{"formula": "Al₃As₃N₈", "sg": "P6̄", "case": "at 15 GPa", "xc": "DFT (PBE)", "computed bandgap [eV]": 0.0}